First-principles data

A free-standing 0.61 nm thick (110) film of NiAl (space group Pm-3m) (3 atomic layers, with 8.6 N atoms/nm² adsorbed in an ordered layer on the top face, 300 K, current along [1-10]) was studied in r2SCAN meta-GGA (remark: not checked against measurements; the adsorbed layer is unstable against desorbing as molecules), where its ballistic conductance per width G/W at -0.2 eV relative to the Fermi level equals 2.88 G₀/nm, its ballistic conductance per width G/W at -0.1 eV relative to the Fermi level equals 3.19 G₀/nm, its ballistic conductance per width G/W at +0.1 eV relative to the Fermi level equals 3.80 G₀/nm and its ballistic conductance per width G/W at +0.2 eV relative to the Fermi level equals 2.75 G₀/nm. Within RPBE on rescaled r2SCAN geometries, a free-standing 0.67 nm thick (110) film of Mo (space group Im-3m) (3 atomic layers, 300 K, current along [1-1-1]) (remark: not checked against measurements) is found to have a ballistic conductance per unit width of 13.7 G₀/nm, a ballistic conductance per unit cross-sectional area of 1.57 ×10¹⁵ S/m², a ballistic conductance per unit area relative to bulk of 1.29 and a (σ/τ)/(σ/τ)_bulk at equal constant τ of 1.05. A free-standing 1.14 nm thick (110) film of Cu (space group Fm-3m) (9 atomic layers, 300 K, current along [1-10]) was studied in RPBE on rescaled r2SCAN geometries (remark: not checked against measurements), where its ballistic conductance per width G/W at -0.2 eV relative to the Fermi level equals 16.9 G₀/nm, its ballistic conductance per width G/W at -0.1 eV relative to the Fermi level equals 17.2 G₀/nm, its ballistic conductance per width G/W at +0.1 eV relative to the Fermi level equals 17.2 G₀/nm and its ballistic conductance per width G/W at +0.2 eV relative to the Fermi level equals 17.2 G₀/nm. An isolated 1.12 nm thick (111) slab of cubic rhodium aluminide (space group No. 221) (13 atomic layers, both faces Al-terminated, 300 K, current along [10-1]) was studied in PBEsol on rescaled r2SCAN geometries (remark: not checked against measurements), where its ballistic conductance per width G/W at -0.2 eV relative to the Fermi level equals 8.47 G₀/nm, its ballistic conductance per width G/W at -0.1 eV relative to the Fermi level equals 8.44 G₀/nm, its ballistic conductance per width G/W at +0.1 eV relative to the Fermi level equals 7.73 G₀/nm and its ballistic conductance per width G/W at +0.2 eV relative to the Fermi level equals 5.70 G₀/nm. An isolated 0.19 nm thick (100) slab of cubic iridium (space group No. 225) (1 atomic layer, 300 K, current along [001]) was studied in RPBE on rescaled r2SCAN geometries (remark: not checked against measurements; the relaxation wasn't fully converged; functionals differ widely on its moments), where its ballistic conductance per unit width equals 7.60 G₀/nm, its ballistic conductance per unit cross-sectional area equals 3.03 ×10¹⁵ S/m², its ballistic conductance per unit area relative to bulk equals 1.51, its (σ/τ)/(σ/τ)_bulk at equal constant τ equals 1.51 and its majority-spin ballistic conductance fraction G_maj/(G_maj + G_min) equals 38 %. An isolated 1.79 nm thick (100) slab of cubic aluminium (space group No. 225) (9 atomic layers, 300 K, current along [001]) was studied in PBEsol on rescaled r2SCAN geometries (remark: not checked against measurements), where its ballistic conductance per unit width equals 33.5 G₀/nm, its ballistic conductance per unit cross-sectional area equals 1.43 ×10¹⁵ S/m², its ballistic conductance per unit area relative to bulk equals 0.927 and its (σ/τ)/(σ/τ)_bulk at equal constant τ equals 0.892. A free-standing 1.12 nm thick (10-10) film of MoP (space group P-6m2) (8 atomic layers, unlike faces with the top one P-terminated, with 9.7 N atoms/nm² adsorbed in an ordered layer on the top face, 300 K, current along [1-210]) was studied in RPBE on rescaled r2SCAN geometries (remark: not checked against measurements), where its ballistic conductance per width G/W at -0.2 eV relative to the Fermi level equals 9.65 G₀/nm, its ballistic conductance per width G/W at -0.1 eV relative to the Fermi level equals 9.18 G₀/nm, its ballistic conductance per width G/W at +0.1 eV relative to the Fermi level equals 8.20 G₀/nm and its ballistic conductance per width G/W at +0.2 eV relative to the Fermi level equals 7.93 G₀/nm. Within RPBE on rescaled r2SCAN geometries, an isolated 1.74 nm thick (112) slab of tetragonal tantalum monophosphide (space group No. 109) (16 atomic layers, unlike faces with the top one Ta-terminated, 300 K, current along [11-1]) (remark: not checked against measurements; functionals differ widely on its moments) is found to have a ballistic conductance per width G/W at -0.2 eV relative to the Fermi level of 3.21 G₀/nm, a ballistic conductance per width G/W at -0.1 eV relative to the Fermi level of 3.83 G₀/nm, a ballistic conductance per width G/W at +0.1 eV relative to the Fermi level of 3.55 G₀/nm and a ballistic conductance per width G/W at +0.2 eV relative to the Fermi level of 4.20 G₀/nm. A free-standing 0.69 nm thick (100) film of NbAs (space group I41md) (4 atomic layers, with 2.4 H atoms/nm² adsorbed in an ordered layer on the top face, 300 K, current along [010]) was studied in r2SCAN meta-GGA (remark: not checked against measurements; a slightly lower magnetic state may exist), where its ballistic conductance per width G/W at -0.2 eV relative to the Fermi level equals 2.95 G₀/nm, its ballistic conductance per width G/W at -0.1 eV relative to the Fermi level equals 3.16 G₀/nm, its ballistic conductance per width G/W at +0.1 eV relative to the Fermi level equals 3.27 G₀/nm and its ballistic conductance per width G/W at +0.2 eV relative to the Fermi level equals 3.15 G₀/nm. Within RPBE on rescaled r2SCAN geometries, a free-standing 1.84 nm thick (111) film of CoSi2 (space group Fm-3m) (18 atomic layers, both faces Si-terminated and cut 0.77 Å above the next Co layer, with 8.2 N atoms/nm² adsorbed in an ordered layer on the top face, 300 K, current along [10-1]) (remark: not checked against measurements) is found to have a ballistic conductance per width G/W at -0.2 eV relative to the Fermi level of 16.7 G₀/nm, a ballistic conductance per width G/W at -0.1 eV relative to the Fermi level of 15.3 G₀/nm, a ballistic conductance per width G/W at +0.1 eV relative to the Fermi level of 14.4 G₀/nm and a ballistic conductance per width G/W at +0.2 eV relative to the Fermi level of 13.4 G₀/nm. An isolated 3.04 nm thick (100) slab of cubic elemental rhodium (space group No. 225) (16 atomic layers, 300 K, current along [001]) was studied in PBEsol on rescaled r2SCAN geometries (remark: not checked against measurements), where its ballistic conductance per width G/W at -0.2 eV relative to the Fermi level equals 72.9 G₀/nm, its ballistic conductance per width G/W at -0.1 eV relative to the Fermi level equals 73.6 G₀/nm, its ballistic conductance per width G/W at +0.1 eV relative to the Fermi level equals 74.2 G₀/nm and its ballistic conductance per width G/W at +0.2 eV relative to the Fermi level equals 76.0 G₀/nm. Within PBEsol + non-self-consistent spin-orbit coupling on rescaled r2SCAN geometries, an isolated 0.45 nm thick (112) slab of tetragonal tantalum monoarsenide (space group No. 109) (4 atomic layers, unlike faces with the top one Ta-terminated, 300 K, current along [1-10]) (remark: not checked against measurements; very sensitive to the Fermi level) is found to have a ballistic conductance per unit width of 0.259 G₀/nm, a ballistic conductance per unit cross-sectional area of 0.0449 ×10¹⁵ S/m², a ballistic conductance per unit area relative to bulk of 1.26 and a (σ/τ)/(σ/τ)_bulk at equal constant τ of 0.708. Within PBEsol on rescaled r2SCAN geometries, an isolated 3.05 nm thick (001) slab of tetragonal titanium monoaluminide (space group No. 123) (indices of the four-atom cell, 15 atomic layers, both faces Al-terminated, 300 K, current along [100]) (remark: not checked against measurements) is found to have a ballistic conductance per width G/W at -0.2 eV relative to the Fermi level of 30.9 G₀/nm, a ballistic conductance per width G/W at -0.1 eV relative to the Fermi level of 31.0 G₀/nm, a ballistic conductance per width G/W at +0.1 eV relative to the Fermi level of 26.6 G₀/nm and a ballistic conductance per width G/W at +0.2 eV relative to the Fermi level of 24.3 G₀/nm. An isolated 1.23 nm thick (100) slab of cubic metallic silver (space group No. 225) (6 atomic layers, 300 K, current along [001]) was studied in PBEsol + non-self-consistent spin-orbit coupling on rescaled r2SCAN geometries (remark: not checked against measurements), where its ballistic conductance per unit width equals 12.5 G₀/nm, its ballistic conductance per unit cross-sectional area equals 0.795 ×10¹⁵ S/m², its ballistic conductance per unit area relative to bulk equals 0.914 and its (σ/τ)/(σ/τ)_bulk at equal constant τ equals 0.865. Within DFT (PBEsol), a free-standing 2.94 nm thick (100) film of Pt (space group Fm-3m) (15 atomic layers, 300 K, current along [001]) (remark: not checked against measurements) is found to have a ballistic conductance per width G/W at -0.2 eV relative to the Fermi level of 70.3 G₀/nm, a ballistic conductance per width G/W at -0.1 eV relative to the Fermi level of 69.6 G₀/nm, a ballistic conductance per width G/W at +0.1 eV relative to the Fermi level of 55.1 G₀/nm and a ballistic conductance per width G/W at +0.2 eV relative to the Fermi level of 47.8 G₀/nm. Within RPBE on rescaled PBEsol geometries, an isolated 0.4 nm thick (110) slab of cubic cobalt monoaluminide (space group No. 221) (2 atomic layers, 300 K, current along [001]) (remark: not checked against measurements; functionals differ widely on its moments) is found to have a ballistic conductance per unit width of 7.81 G₀/nm, a ballistic conductance per unit cross-sectional area of 1.49 ×10¹⁵ S/m², a ballistic conductance per unit area relative to bulk of 3.19, a (σ/τ)/(σ/τ)_bulk at equal constant τ of 3.03 and a majority-spin ballistic conductance fraction G_maj/(G_maj + G_min) of 44 %. An isolated 1.87 nm thick (110) slab of cubic elemental tantalum (space group No. 229) (8 atomic layers, 300 K, current along [001]) was studied in RPBE on rescaled r2SCAN geometries (remark: not checked against measurements), where its ballistic conductance per width G/W at -0.2 eV relative to the Fermi level equals 41.6 G₀/nm, its ballistic conductance per width G/W at -0.1 eV relative to the Fermi level equals 41.1 G₀/nm, its ballistic conductance per width G/W at +0.1 eV relative to the Fermi level equals 37.3 G₀/nm and its ballistic conductance per width G/W at +0.2 eV relative to the Fermi level equals 34.3 G₀/nm. Within PBEsol on rescaled r2SCAN geometries, an isolated 1.85 nm thick (0001) slab of hexagonal tungsten monocarbide (space group No. 187) (13 atomic layers, both faces W-terminated, 300 K, current along [1-100]) (remark: not checked against measurements) is found to have a ballistic conductance per width G/W at -0.2 eV relative to the Fermi level of 10.5 G₀/nm, a ballistic conductance per width G/W at -0.1 eV relative to the Fermi level of 9.95 G₀/nm, a ballistic conductance per width G/W at +0.1 eV relative to the Fermi level of 7.92 G₀/nm and a ballistic conductance per width G/W at +0.2 eV relative to the Fermi level of 7.60 G₀/nm. An isolated 0.41 nm thick (11-20) slab of hexagonal osmium (space group No. 194) (3 atomic layers, 300 K, current along [1-100]) was studied in r2SCAN meta-GGA (remark: not checked against measurements; magnetic here, unlike the bulk, perhaps spuriously; functionals differ widely on its moments; another spin state competes), where its ballistic conductance per unit width equals 3.33 G₀/nm, its ballistic conductance per unit cross-sectional area equals 0.628 ×10¹⁵ S/m², its ballistic conductance per unit area relative to bulk equals 0.559, its (σ/τ)/(σ/τ)_bulk at equal constant τ equals 0.299 and its relative contribution of the higher-conductance spin channel to the ballistic conductance equals 50 %. Within RPBE on rescaled r2SCAN geometries, a free-standing 1.12 nm thick (111) film of IrAl (space group Pm-3m) (13 atomic layers, both faces Al-terminated, 300 K, current along [10-1]) (remark: not checked against measurements) is found to have a ballistic conductance per unit width of 7.45 G₀/nm, a ballistic conductance per unit cross-sectional area of 0.508 ×10¹⁵ S/m², a ballistic conductance per unit area relative to bulk of 1.58 and a (σ/τ)/(σ/τ)_bulk at equal constant τ of 1.18. An isolated 0.22 nm thick (110) slab of cubic wolfram (space group No. 229) (1 atomic layer, 300 K, current along [001]) was studied in PBEsol + non-self-consistent spin-orbit coupling on rescaled r2SCAN geometries (remark: not checked against measurements), where its ballistic conductance per unit width equals 9.14 G₀/nm, its ballistic conductance per unit cross-sectional area equals 3.17 ×10¹⁵ S/m², its ballistic conductance per unit area relative to bulk equals 3.56 and its (σ/τ)/(σ/τ)_bulk at equal constant τ equals 2.75. Within RPBE on rescaled r2SCAN geometries, an isolated 0.46 nm thick (110) slab of orthorhombic titanium disilicide (space group No. 63) (8 atomic layers, both faces Si-terminated and cut 0.40 Å above the next Si layer, 300 K, current along [1-10]) (remark: not checked against measurements) is found to have a ballistic conductance per unit width of 3.69 G₀/nm, a ballistic conductance per unit cross-sectional area of 0.622 ×10¹⁵ S/m², a ballistic conductance per unit area relative to bulk of 2.62 and a (σ/τ)/(σ/τ)_bulk at equal constant τ of 2.53. Within r2SCAN meta-GGA, an isolated 0.66 nm thick (100) slab of cubic columbium (space group No. 229) (4 atomic layers, 300 K, current along [011]) (remark: not checked against measurements; magnetic here, unlike the bulk, perhaps spuriously; functionals differ widely on its moments) is found to have a ballistic conductance per unit width of 8.95 G₀/nm, a ballistic conductance per unit cross-sectional area of 1.04 ×10¹⁵ S/m², a ballistic conductance per unit area relative to bulk of 0.566, a (σ/τ)/(σ/τ)_bulk at equal constant τ of 0.405 and a majority-spin ballistic conductance fraction G_maj/(G_maj + G_min) of 57 %. An isolated 2.26 nm thick (110) slab of tetragonal copper dialuminide (space group No. 140) (21 atomic layers, both faces Al-terminated and cut 1.35 Å above the next Al layer, 300 K, current along [001]) was studied in PBEsol on rescaled r2SCAN geometries (remark: not checked against measurements), where its ballistic conductance per width G/W at -0.2 eV relative to the Fermi level equals 24.0 G₀/nm, its ballistic conductance per width G/W at -0.1 eV relative to the Fermi level equals 24.7 G₀/nm, its ballistic conductance per width G/W at +0.1 eV relative to the Fermi level equals 24.0 G₀/nm and its ballistic conductance per width G/W at +0.2 eV relative to the Fermi level equals 24.4 G₀/nm.